{"compound": "monoclinic Sc4SeS5", "space_group": "C2/m, monoclinic", "method": "r2SCAN", "density ρ [g/cm3]": 3.14, "decomposition energy (negative if stable) [meV per atom]": 95, "E_coh [eV per atom]": 5.39}
{"compound": "Ti2V3C4", "space_group": "C2/m", "method": "LDA", "density ρ [g/cm3]": 5.58, "decomposition energy (negative if stable) [meV per atom]": 31, "DOS at E_F [per eV per atom]": 0.42}
{"compound": "La2Ni3Ge", "space_group": "P-6m2", "method": "r2SCAN", "density ρ [g/cm3]": 7.24, "decomposition energy (negative if stable) [meV per atom]": 30, "E_coh [eV per atom]": 4.78, "DOS at E_F [per eV per atom]": 0.52}
{"compound": "tetragonal BeZnSi2As4", "space_group": "I-4, tetragonal", "method": "r2SCAN+rVV10", "density ρ [g/cm3]": 4.47, "decomposition energy (negative if stable) [meV per atom]": 10, "E_coh [eV per atom]": 3.70}
{"compound": "tetragonal GdAuTe2", "space_group": "P-421m, tetragonal", "method": "r2SCAN+rVV10", "density ρ [g/cm3]": 8.80, "decomposition energy (negative if stable) [meV per atom]": 59, "E_coh [eV per atom]": 4.27}
{"compound": "tetragonal MgCN2 (magnesium cyanamide)", "space_group": "I-42d, tetragonal", "method": "r2SCAN+rVV10", "density ρ [g/cm3]": 1.98, "decomposition energy (negative if stable) [meV per atom]": 113, "E_coh [eV per atom]": 5.46}
{"compound": "triclinic Sr5Bi3O12", "space_group": "P-1, triclinic", "method": "r2SCAN", "density ρ [g/cm3]": 6.75, "decomposition energy (negative if stable) [meV per atom]": 8, "E_coh [eV per atom]": 4.64, "DOS at E_F [per eV per atom]": 0.14}
{"compound": "tetragonal Ga2BiSb", "space_group": "I-42d, tetragonal", "method": "PBEsol", "density ρ [g/cm3]": 6.49, "decomposition energy (negative if stable) [meV per atom]": 30, "DOS at E_F [per eV per atom]": 0.03}
{"compound": "orthorhombic MgNi2Ge2", "space_group": "Cmcm, orthorhombic", "method": "r2SCAN", "density ρ [g/cm3]": 6.23, "decomposition energy (negative if stable) [meV per atom]": 84, "E_coh [eV per atom]": 4.00, "DOS at E_F [per eV per atom]": 0.35}
{"compound": "tetragonal Sr16Zn16BBi32", "space_group": "P4/mmm, tetragonal", "system": "without spin polarization", "method": "r2SCAN+rVV10", "density ρ [g/cm3]": 8.06, "E_coh [eV per atom]": 2.73, "DOS at E_F [per eV per atom]": 0.179}
{"compound": "orthorhombic BaCdSe2", "space_group": "Pnma, orthorhombic", "method": "r2SCAN+rVV10", "density ρ [g/cm3]": 5.73, "decomposition energy (negative if stable) [meV per atom]": 22, "E_coh [eV per atom]": 3.80}
{"compound": "orthorhombic Fe5RhGa6", "space_group": "Cmmm, orthorhombic", "method": "r2SCAN", "density ρ [g/cm3]": 8.43, "decomposition energy (negative if stable) [meV per atom]": 73, "E_coh [eV per atom]": 3.98, "DOS at E_F [per eV per atom]": 0.33}
{"compound": "orthorhombic perovskite SrNbO3", "method": "r2SCAN", "density ρ [g/cm3]": 5.80, "decomposition energy (negative if stable) [meV per atom]": -1, "E_coh [eV per atom]": 6.43, "DOS at E_F [per eV per atom]": 0.26}
{"compound": "tetragonal CuMg31O32", "space_group": "P4/mmm, tetragonal", "method": "r2SCAN0", "density ρ [g/cm3]": 3.79, "decomposition energy (negative if stable) [meV per atom]": 5}
{"compound": "orthorhombic Nb14S5", "space_group": "Pnma, orthorhombic", "method": "PBEsol", "density ρ [g/cm3]": 7.98, "decomposition energy (negative if stable) [meV per atom]": -9, "DOS at E_F [per eV per atom]": 0.53}
{"compound": "Fe2Co5Ge", "space_group": "Pbam", "method": "r2SCAN", "density ρ [g/cm3]": 8.74, "decomposition energy (negative if stable) [meV per atom]": 97, "E_coh [eV per atom]": 4.67, "DOS at E_F [per eV per atom]": 0.57}
{"compound": "tetragonal Ga4SnSb2Te", "space_group": "I-4, tetragonal", "method": "r2SCAN", "density ρ [g/cm3]": 5.42, "decomposition energy (negative if stable) [meV per atom]": 23, "E_coh [eV per atom]": 2.94}
{"compound": "hexagonal V12Ga3C8", "space_group": "P63/mcm, hexagonal", "method": "r2SCAN", "density ρ [g/cm3]": 6.16, "E_coh [eV per atom]": 6.09, "DOS at E_F [per eV per atom]": 0.492}
{"compound": "orthorhombic PrO(NO3)", "space_group": "Aem2, orthorhombic", "method": "r2SCAN+D4", "density ρ [g/cm3]": 4.56, "decomposition energy (negative if stable) [meV per atom]": 34}
{"compound": "tetragonal Ca2Cd3Se5", "space_group": "I-4m2, tetragonal", "method": "r2SCAN+rVV10", "density ρ [g/cm3]": 4.37, "decomposition energy (negative if stable) [meV per atom]": 164, "E_coh [eV per atom]": 3.39}
{"compound": "monoclinic Ce3GeTe2", "space_group": "C2/m, monoclinic", "method": "r2SCAN+rVV10", "density ρ [g/cm3]": 6.52, "decomposition energy (negative if stable) [meV per atom]": -23, "E_coh [eV per atom]": 5.19, "DOS at E_F [per eV per atom]": 0.46}
{"compound": "rhombohedral CaBi2Se4", "space_group": "R-3m, rhombohedral", "method": "r2SCAN+rVV10", "density ρ [g/cm3]": 6.49, "decomposition energy (negative if stable) [meV per atom]": 19, "E_coh [eV per atom]": 3.55}
{"compound": "monoclinic Ba6Si2O", "space_group": "P21/c, monoclinic", "method": "r2SCAN", "density ρ [g/cm3]": 4.39, "decomposition energy (negative if stable) [meV per atom]": 63, "E_coh [eV per atom]": 3.57}
{"compound": "monoclinic Zn2Al2S5", "space_group": "P21, monoclinic", "method": "r2SCAN", "density ρ [g/cm3]": 3.07, "decomposition energy (negative if stable) [meV per atom]": 15, "E_coh [eV per atom]": 3.90}
{"compound": "RhCuBe2", "space_group": "P4/mmm", "method": "r2SCAN", "density ρ [g/cm3]": 7.61, "decomposition energy (negative if stable) [meV per atom]": -3, "E_coh [eV per atom]": 4.69, "DOS at E_F [per eV per atom]": 0.28}
{"compound": "La2Pd2Pb", "space_group": "P4/mbm", "method": "r2SCAN", "density ρ [g/cm3]": 9.16, "decomposition energy (negative if stable) [meV per atom]": -41, "E_coh [eV per atom]": 4.68, "DOS at E_F [per eV per atom]": 0.52}
{"compound": "trigonal BaCa2I6", "space_group": "P-31m, trigonal", "method": "r2SCAN", "density ρ [g/cm3]": 3.90, "decomposition energy (negative if stable) [meV per atom]": 34, "E_coh [eV per atom]": 3.43}
{"compound": "trigonal Na3SrMnN3", "space_group": "P-31m, trigonal", "method": "r2SCAN", "density ρ [g/cm3]": 2.87, "decomposition energy (negative if stable) [meV per atom]": 75, "E_coh [eV per atom]": 3.25, "DOS at E_F [per eV per atom]": 0.39}
{"compound": "rhombohedral Au7Sn2", "space_group": "R-3m, rhombohedral", "method": "r2SCAN", "density ρ [g/cm3]": 14.02, "decomposition energy (negative if stable) [meV per atom]": 119, "E_coh [eV per atom]": 3.33, "DOS at E_F [per eV per atom]": 0.33}
{"compound": "triclinic Ba5In5O12", "space_group": "P-1, triclinic", "method": "r2SCAN", "density ρ [g/cm3]": 6.45, "decomposition energy (negative if stable) [meV per atom]": 76, "E_coh [eV per atom]": 4.78, "DOS at E_F [per eV per atom]": 0.08}
{"compound": "hexagonal Ti7Sn4", "space_group": "P63/mmc, hexagonal", "method": "r2SCAN", "density ρ [g/cm3]": 6.41, "decomposition energy (negative if stable) [meV per atom]": 9, "E_coh [eV per atom]": 4.54, "DOS at E_F [per eV per atom]": 0.59}
{"compound": "trigonal V2Mn4Al3", "space_group": "P-3m1, trigonal", "method": "r2SCAN", "density ρ [g/cm3]": 5.34, "decomposition energy (negative if stable) [meV per atom]": 15, "E_coh [eV per atom]": 4.00, "DOS at E_F [per eV per atom]": 0.44}